formula; symmetry; case; functional; remark; result
Cd3S2Te; Cc; -; HSE; -; "theoretical density 5.143 g/cm^3; average nearest-neighbor distance ⟨dNN⟩ 2.597 Å; unit-cell parameter a 7.475 Å; cell parameter along the b axis 12.97 Å; unit-cell parameter c 7.464 Å; ∠(a, c) of the conventional cell 109.3 deg"
GdAgOSe; P4/nmm; -; mBEEF; -; largest local magnetic moment (spin contribution) 6.824 μB
Ba2Ti2O5; Pmmm; -; PBEsol+DMFT; -; "largest long-lived d-shell local moment in the paramagnetic state 0.472 μB; largest instantaneous d-shell moment m_inst 1.343 μB; quasiparticle mass enhancement factor m*/mb 1.877"
NiAg2CuO4; P2/m; -; GGA-PBEsol; -; "DOS within ~0.2 eV of EF 0.550 states/eV per atom; spin polarization around the Fermi energy -19.35 %; largest local magnetic moment (spin contribution) 0.476 μB"
HfAgZn2; Fm-3m; -; r²SCAN; -; "optical reflectance for 589 nm light 47.73 %; refractive index at 589 nm 2.631; extinction coefficient κ (λ = 589 nm) 2.637; refractive index at 193 nm 1.578; extinction coefficient κ (λ = 193 nm) 2.056"
ScTaO4; Cmmm; -; GGA-PBEsol; without LO-TO splitting; highest phonon wavenumber at q = 0 (without LO–TO splitting) 813 1/cm
Cr2GaC MAX phase; P6_3/mmc; -2% biaxial strain in the (0001) plane; r²SCAN; -; "DOS within ~0.2 eV of EF 0.659 states/eV per atom; strain energy 10.31 meV/atom; mean biaxial stress (tension positive) -7.857 GPa"
IrCu4Al5; P4/mmm; -; PET-OMat-S (machine-learned potential); doubtful: it relaxed to a cell whose proportions differ from the given one's by over 8%; formation energy per atom -0.33 eV/atom